According to r2SCAN, Mg3NiSi3 [C2/m] has a R(450 nm) of 53 %, a R(550 nm) of 45 %, a R(633 nm) of 43 % and a R(650 nm) of 43 %.
According to r2SCAN, niobium arsenide [P$\bar{6}$m2] has a R(450 nm) of 44 %, a R(550 nm) of 49 %, a R(633 nm) of 52 % and a R(650 nm) of 52 %.
According to r2SCAN, the La-Mg-Rh-Bi compound La$_{2}$MgRh$_{4}$Bi$_{3}$ [P$\bar{4}$m2] has a R(450 nm) of 48 %, a R(550 nm) of 49 %, a R(633 nm) of 49 % and a R(650 nm) of 48 %.
According to r2SCAN, the Ba-Au-In compound Ba$_{3}$Au$_{2}$In$_{9}$ [Immm] has a R(450 nm) of 63 %, a R(550 nm) of 62 %, a R(633 nm) of 62 % and a R(650 nm) of 62 %.
According to r2SCAN, scandium silver carbide (Sc$_{3}$AgC) [Imma] has a R(450 nm) of 45 %, a R(550 nm) of 48 %, a R(633 nm) of 44 % and a R(650 nm) of 42 %.
At the r2SCAN level, calcium iridium platinum boride (Ca$_{2}$Ir$_{4}$PtB$_{4}$) [Fmmm] shows a R(450 nm) of 44 %, a R(550 nm) of 51 %, a R(633 nm) of 57 % and a R(650 nm) of 58 %.
According to r2SCAN, the Y-Ni-Al compound Y$_{3}$Ni$_{3}$Al [Cmcm] has a R(450 nm) of 53 %, a R(550 nm) of 55 %, a R(633 nm) of 55 % and a R(650 nm) of 56 %.
According to r2SCAN, the Hf-Ir-Au-Zn compound HfIrAuZn [I$\bar{4}$m2] has a R(450 nm) of 51 %, a R(550 nm) of 56 %, a R(633 nm) of 55 % and a R(650 nm) of 55 %.